Simulation summary

Crystal; Symmetry; Case; Method; Remark; Result
SrPdIn; Pnma; (001) surface, 12.7 Å film; hybrid DFT (HSE06); doubtful: it includes the strain energy of another functional's geometry; surface energy σ 0.84 J/m^2
Sc6InS4; P21/m; V_Sc[0] (3-fold site), 44-atom cell, from the pure elements; PET-OMat-S (machine-learned potential); -; energy of formation 1.54 eV
NaIrPb2O6; R3; neutral Na vacancy, 40-atom cell, from the pure elements; DFT (PBEsol); -; energy of formation 3.20 eV
kermesite (antimony oxysulfide); -; 2D form, 1 layer; r2SCAN+D3(BJ); -; cleavage energy E_cl 0.40 J/m^2
Sc4C2Bi; R-3m; Pb substituting for Bi, 1 in 4; DFT (r2SCAN); -; electronic density of states near the Fermi level (within about 0.4 eV) 0.545 states/eV per atom
TaWSe3Te; P-6m2; neutral Se vacancy (site 3 of 3), 36-atom cell, from the pure elements; r2SCAN+rVV10; -; energy of formation 3.88 eV
HfZr5NbN7; R3m; neutral Hf-on-Zr antisite (site 4 of 5), 42-atom cell; BLYP; -; electronic density of states near the Fermi level (within about 0.4 eV) 0.347 states/eV per atom
InGa4AlP6; C2; -; DFT (r2SCAN); -; "lattice parameter a 5.528 Å; length of lattice vector b 16.58 Å; c lattice constant 5.536 Å"
Sc8As3PSe4; R-3m; Cl_Se (site 1 of 2), 1 in 8; r2SCAN+SOC; -; electronic density of states near the Fermi level (within about 0.4 eV) 0.424 states/eV per atom
V3Ru5; Pbam; (100)-oriented surface, 13.0 Å film; HSE12s; -; calculated band gap 0.00 eV
Bi2STeCl2; P3m1; -; PET-OMat-S+D3(BJ) (machine-learned potential); -; bulk modulus K 23 GPa
RbAuSeS2; C2/c; -; DFT (r2SCAN); -; average electron effective mass 0.61 m_e
ScNi2Sb; P63/mmc; -; PET-OMat-S (machine-learned potential); without LO-TO splitting; maximum zone-center phonon frequency (no LO-TO splitting) 219 cm-1
PdTl2F6; P-3m1; Pb substituting for Tl, 1 in 6; hybrid DFT (HSE06); -; substitution energy -0.26 eV
silver gallium telluride; R3m; V_Ga[0], 28-atom cell, from the pure elements; DFT (r2SCAN); -; energy of formation 0.84 eV
TaIrCoAl; R3m; Ge_Al, 1 in 8; DFT (r2SCAN); -; substitution energy 2.04 eV
Zr2ZnAl; Amm2; (010)-oriented surface, 6.7 Å film; hybrid DFT (HSE06); -; E_vac − E_F 3.34 eV
BaRuSbO6; P312; V_O[0], 27-atom cell; hybrid DFT (HSE06); -; "calculated gap between the highest occupied and lowest unoccupied levels 0.953 eV; total magnetic moment per cell 7 μ_B; largest single-site spin moment (m_max) 2.119 μ_B"
KRhTe2; R3m; Pt_Rh, 1 in 7; r2SCAN+rVV10; -; substitution energy 0.72 eV
ZrPtSe4; C2/m; P substituting for Se (next to 3 Pt), 1 in 24; optB88-vdW; -; "calculated largest spacing between adjacent energy levels near the Fermi level 0.370 eV; calculated gap between the highest occupied and lowest unoccupied levels 0.000 eV"
Bi2Se2Te; -; S substituting for Se (3-fold site) in a sheet, 25% S; rMGGAC; doubtful; conduction band minimum below the vacuum level 4.18 eV
CaCu2GaGe; Imm2; (100)-oriented surface, 12.0 Å film; DFT-LDA; -; electronic density of states near the Fermi level (within about 0.2 eV) 0.373 states/eV per atom
ZrNb3C2N2; P4/mmm; (110)-oriented surface, 6.7 Å film; DFT (PBEsol); -; surface energy σ 1.61 J/m^2
Hf2TiMoN2; Amm2; -; PET-OMAD-S (machine-learned potential); -; "G_Hill 115.2 GPa; Young's modulus E in the Hill approximation 293.7 GPa; Poisson's ratio from the Hill-averaged bulk and shear moduli 0.275; longitudinal acoustic velocity (polycrystalline average) 5.845 km s⁻¹; polycrystalline transverse sound velocity 3.256 km s⁻¹; θ_D from elastic constants 453.6 K"